First-principles data

At the r2SCAN+rVV10 level, halite-type Al0.67Sc0.33N with yttrium replacing 8.33% of the host cations (0 GPa, Al28Sc16Y4N48 quasirandom supercell, single configuration) (remark: not checked against measurements) shows a lattice constant a of 4.301 Å.

At the transition-state theory on rev-vdW-DF2//r2SCAN+rVV10 level, MoCl5 adsorbed on a full inhibitor layer of acetic acid (bound by AcOH + OH* → C2H3O2* + H2O; 5.7 per nm²), less one molecule per cell, on wurtzite-structure (B4) CoO(0001) with 5.7 bridging OH per nm², standing in for the native oxide of cobalt (1.40 nm² supercell) (remark: not checked against measurements; it binds more strongly between the inhibitors; this method nearly closes the oxide's gap; with estimated vibrations) shows a Arrhenius activation energy of molecular desorption (400 °C) of 1.10 eV, a log10 of the rate constant of molecular desorption in s⁻¹ (250 °C) of 6.4, a log10 of the rate constant of molecular desorption in s⁻¹ (400 °C) of 8.8 and a log10 of the rate constant of molecular desorption in s⁻¹ (550 °C) of 10.3.